First-principles data

crystal; space group; system; theory; remark; result
gaseous WOCl; -; name: chlorooxotungsten; G0W0@ωB97X-D3(BJ)//ωB97X-D3(BJ); not checked against measurements; "binding energy of occupied level 7 counted down from the HOMO, degenerate levels counted once 12.5 eV; binding energy of occupied level 8 counted down from the HOMO, degenerate levels counted once 12.8 eV; binding energy of occupied level 9 counted down from the HOMO, degenerate levels counted once 13.5 eV; binding energy of occupied level 10 counted down from the HOMO, degenerate levels counted once 13.7 eV; binding energy of occupied level 11 counted down from the HOMO, degenerate levels counted once 14.5 eV; binding energy of occupied level 12 counted down from the HOMO, degenerate levels counted once 24.9 eV"
bilayer of H-WSeTe (Se-W-Te from the bottom) midway between AbA BaB and AbA CbC stacking; -; registry given bottom first, anions in caps; optB86b-vdW; not checked against measurements; electrostatic potential difference (vacuum above minus vacuum below) 1250.1 mV
Ge; Fd-3m, no. 227; substitutional Ni on the Ge site at a perfect screw dislocation, Burgers vector 1/2⟨110⟩, line along ⟨110⟩, core structure: glide set, reconstructed with a double period, one defect per 16.1 Å of line; r2SCAN; this method missed its lab check in Si; "dislocation binding energy for a Fermi level 0.05 eV above the valence band maximum, positive if attractive 1.03 eV; dislocation binding energy for a Fermi level 0.15 eV above the valence band maximum, positive if attractive 0.97 eV"
intermediate formed when WOF4 undergoes gas-phase ligand exchange with AlI3 to yield WOF3I and AlFI2; -; singlet state, off-pathway, with both old and new bonds present; ωB97X-D3(BJ); -; "entropy relative to the separated reactants at 298 K and 1 bar -171.0 J/(mol K); Hirshfeld partial charge summed over the first reactant's atoms 0.04 e"
bare Ni(111) substrate; -; ordered monolayer of the carboxylic acid C13H26O2 (R-COOH → RCOO* + ½ H2, R = dodecyl), 5.5 molecules/nm², 2 per cell; rev-vdW-DF2; "this kind of calculation missed its lab check; such tilts were far too large"; mean θ_tilt (tail axis to surface normal) 22 °
wurtzite AlN; P63mc; Zr on Al's site next to a vacancy of N, charge 0, spin 1, about Cs symmetry, nucleus: N with 4 Al at 1.87 to 1.91 Å, 3.56 Å from the atom with the most spin, mean of 2 alike; HSE06; -; "¹⁴N isotropic hyperfine coupling constant 8.99 MHz; ¹⁴N anisotropic hyperfine constant b (A∥ = a + 2b) 1.38 MHz; atomic spin population (Voronoi partitioning) 0.060 electrons; integrated s spin density inside the atomic PAW sphere 0.006 electrons; integrated p spin density inside the atomic PAW sphere 0.034 electrons"
GaN capped with SiO2 on its polar surfaces; -; "Si atom (bonded to 3 O at 1.63 to 1.65 Å and 1 Si at 2.36 Å; 1.5 Å from the defect's centre; 4.3 Å into the amorphous SiO2 from the interface at the N face (000-1) of GaN) at an O vacancy (charge 0; 4.1 Å into the amorphous SiO2 from the interface at the N face (000-1) of GaN) in a stack"; PBEsol ΔSCF on HSE06 geometries; "atoms' shifts narrowly missed their lab check; one small model of the interface; the frozen core made Si's shifts 12% too large in test molecules"; "Si 2p CLS vs. mean BE inside defect-free a-SiO2 -0.78 eV; initial-state contribution to the Si 2p core-level shift relative to the mean line position inside defect-free amorphous SiO2 -0.28 eV; screening contribution to the Si 2p binding-energy shift with respect to the average inside the a-SiO2 without the defect -0.50 eV"
amorphous oxide of In and Zn in the atomic ratio 5:1; -; "In atom (bonded to 5 O; to 6 O without the defect; 3.20 Å from the defect) at interstitial H (charge -1; as a hydroxyl; nearest metals Zn at 2.4 Å, In at 2.6 Å, In at 2.9 Å, In at 3.0 Å and In at 3.0 Å)"; r2SCAN; "not checked against measurements; a learned potential made the glass; the structure isn't a minimum in HSE06; it may ionize in a larger cell; metals trap two of the electrons, and in HSE06 such forms are almost never as stable as charge +1; includes a lasting rearrangement of the glass; without the cell's charged background, about 0.2 eV higher per unit of positive charge; with the core hole its sign may differ"; "initial-state indium 1s core-electron binding energy minus its mean value in the film without defects -0.50 eV; initial-state In 1s core-level shift (CLS) from the same atom's binding energy in the pristine structure -0.11 eV"
gaseous BMe(OPh); -; name: methyl(phenoxo)boron; ωB97M-V//ωB97X-D3(BJ); not checked against measurements; adiabatic IE 5.56 eV
silicon nitride wet-etch step in which aqueous H3O⁺ breaks the Si-N bond of the model cluster Si(NH2)2(OH)-NHSiH3 by acid hydrolysis; -; associative attack at 1 molar etchant, with 4 more water molecules included explicitly; ωB97M-V/C-PCM//B3LYP-D4; "this method missed its lab check; the change with temperature is unreliable; probably overstates the barrier, as another protonated group would leave first; ωB97M-V's Si-N barriers are far below those from measured etch rates"; "log10(k_Eyring/s⁻¹) per bond at 80 °C with 1 mol/L etchant 3.2; log10(k_Eyring/s⁻¹) per bond at 160 °C with 1 mol/L etchant 4.7"
isolated Pd adatom on Re(0001); -; -; r2SCAN+rVV10; -; "shortest adatom–Re bond length at the saddle point of the hop with the lowest activation energy 2.55 angstrom; adatom height at the transition state of the easiest hop, relative to the clean surface's outermost atom 2.13 angstrom; Bader charge in the transition state (TS) of the easiest hop -0.27 e; abs(μ_spin) on the adatom (Hirshfeld, easiest-hop saddle) 0.00 Bohr magnetons"
amorphous indium gallium zinc oxide with an atomic ratio of In:Ga:Zn = 2:1:3; -; "O atom (bonded to 1 In and 3 Zn; 3.80 Å from the defect) at interstitial H (charge -1; as a hydroxyl; nearest metals Ga at 2.3 Å, Zn at 2.6 Å, Ga at 2.6 Å, In at 2.8 Å and In at 2.8 Å)"; HSE06 on r2SCAN geometries; "such values missed their lab check; a learned potential made the glass; metals trap two of the electrons, and in HSE06 such forms are almost never as stable as charge +1; includes a lasting rearrangement of the glass; the sign means little, as η is near 1"; oxygen-17 quadrupolar coupling C_Q 1.99 MHz
Ti at the coincidence interface of Ru(0001) with β-Si3N4(0001); -; most stable site, solute coverage 1 atom per 1.58 nm², 25:3 coincidence cell, 30° rotation, Si3N4 strained 2.6% and 2.6%; r2SCAN; an idealized interface, with no sites tried inside the Si3N4; Hirshfeld magnetic moment on the Ti solute atom 0.00 Bohr magnetons
amorphous indium gallium zinc oxide with an atomic ratio of In:Ga:Zn = 2:3:1; -; "Ga atom (bonded to 4 O; 2.87 Å from the defect) at an O vacancy with one H 2.6 Å away (charge -1; as H on metal; the missing O was bonded to 3 In; the metals nearest to the vacant site are In at 1.5 Å, In at 2.0 Å, In at 2.3 Å, Ga at 3.1 Å and Zn at 3.2 Å)"; r2SCAN; "such values missed their lab check; a learned potential made the glass; metals trap two of the electrons, and in HSE06 such forms are almost never as stable as charge +1"; "nuclear quadrupole coupling constant C_Q of ⁷¹Ga -15.4 MHz; η (EFG) 0.43"
amorphous oxide of In and Zn in the atomic ratio 2:1; -; O atom (bonded to 1 In and 3 Zn at 1.94 to 2.30 Å), pristine, quenched model 5; r2SCAN; "such values missed their lab check; a learned potential made the glass"; "oxygen-17 quadrupolar coupling C_Q -2.04 MHz; η (EFG) 0.55"
an O vacancy with added 2 H near the interface of Al2O3 on GaN(0001); -; 4.8 Å into the amorphous Al2O3 from interface 1, the Ga face, (0001), of GaN against Al2O3; HSE06; "one site in one model; a lower state of another sort isn't counted; a lower structure may be missing; not checked against measurements"; passivation reaction energy Er (products minus reactants) using H2 molecules as the reference, with the Fermi level halfway between the GaN band edges -1.46 eV
HfO4Si; I41/amd, no. 141; fluorine substituting for oxygen (F(O)), spin state with total moment 1 μB for defect charge 0 and 0 μB for defect charge -1; HSE06 + one-dimensional multiphonon theory; "one charge is never the lowest (negative U); such values missed their lab check badly, and real capture can be far faster"; "direct MPE electron capture cross section at 300 K (initial charge 0) 2.1e-15 cm²; direct MPE electron capture cross section at 150 K (initial charge 0) 2.2e-15 cm²; direct MPE electron capture cross section at 450 K (initial charge 0) 2.2e-15 cm²; Cn (300 K, direct multiphonon capture, defect charge q = 0 before capture) 9.8e-09 cm³/s; thermal activation energy of σn near 300 K, electron capture at q = 0 0.00 eV"
Zr at the coincidence-site interface formed by Cu(111) and wurtzite-type AlN(0001) with Al termination; -; A = 0.72 nm² per solute, coincidence lattice of 13:9 surface meshes, azimuthal rotation 13.9°, AlN strained by -2.2% and -2.2%; RPBE; "not checked against measurements; an idealized interface, with no sites tried inside the AlN"; E_seg at the most favorable segregation site, relative to a substitutional site in bulk Cu (negative if bound) -0.42 eV
BN; F-43m, no. 216; manganese substituting for boron (Mn(B)), q = -1, S = 5/2, approximately Td symmetry; DD-PBE0 on HSE06 geometries; -; "total spin population on the B atoms 0.26 electrons; total spin population on the Mn atoms 4.18 electrons; total spin population on the N atoms 0.56 electrons"
α-cristobalite SiO2(101) with 4.9 single silanols per nm²; -; band of the Si-O stretch of OH bonded to In and Si (one mode per cell) at the reacting site after the step In-O-H* + HfCl4 → In-O-HfCl3* + HCl (earlier: InMe3 binds at O-H and loses Me as CH4, then H2O replaces the grafted group's Me with OH, releasing CH4 (twice)), 1.6 nm² cell; PBEsol; "not checked against measurements; another conformer than in r2SCAN+rVV10; the product may have lower forms"; IR intensity per cell with the field normal to the surface 91 km/mol
interstitial H in amorphous In-Sn oxide (In:Sn = 9:1); -; 153-atom sample no. 1, Fermi level at the conduction band minimum, against ½H2; HISS; "a learned potential made the glass; the activation energy is too high, to judge by measurements on In-Ga-Zn oxides"; formation plus migration energy for long-range diffusion, from the lowest-energy site, charge state +1 0.03 eV
amorphous oxide of In and Zn in the atomic ratio 1:3; -; "Zn atom (bonded to 4 O; to 5 O without the defect; 2.65 Å from the defect) at an O vacancy with one H 3.9 Å away (charge -1; as H on metal; the missing O was bonded to 1 In and 3 Zn; the metals nearest to the vacant site are Zn at 1.5 Å, Zn at 1.7 Å, Zn at 1.8 Å, Zn at 2.6 Å and Zn at 2.9 Å)"; r2SCAN; "not checked against measurements; a learned potential made the glass; metals trap two of the electrons, and in HSE06 such forms are almost never as stable as charge +1; without the cell's charged background, about 0.2 eV higher per unit of positive charge; with the core hole its sign may differ"; "initial-state zinc 1s core-electron binding energy minus its mean value in the film without defects -0.16 eV; initial-state Zn 1s core-level shift (CLS) from the same atom's binding energy in the pristine structure 0.06 eV"
amorphous indium gallium zinc oxide with an atomic ratio of In:Ga:Zn = 4:2:3; -; "O atom (bonded to 2 Ga and 1 Zn; 3.30 Å from the defect) at an O vacancy holding one H (charge -1; as H on metal; the missing O was bonded to 1 In, 1 Ga and 1 Zn; nearest metals Ga at 1.8 Å, Zn at 2.5 Å, In at 2.6 Å, Zn at 3.0 Å and In at 3.5 Å)"; HSE06 on r2SCAN geometries; "such values missed their lab check; a learned potential made the glass; it may ionize in a larger cell; metals trap two of the electrons, and in HSE06 such forms are almost never as stable as charge +1"; oxygen-17 quadrupolar coupling C_Q 4.69 MHz
amorphous oxide of In and Ga in the atomic ratio 3:1; -; "In atom (bonded to 5 O; 2.65 Å from the defect) at an O vacancy holding one H (charge +1; as H on metal; the missing O was bonded to 3 In and 1 Ga; nearest metals In at 2.0 Å, In at 2.1 Å, Ga at 2.1 Å, In at 2.7 Å and Ga at 3.7 Å)"; r2SCAN; "such values missed their lab check, which had only other elements; a learned potential made the glass; the sign means little, as η is near 1"; "¹¹⁵In C_Q -209 MHz; η (EFG) 0.91"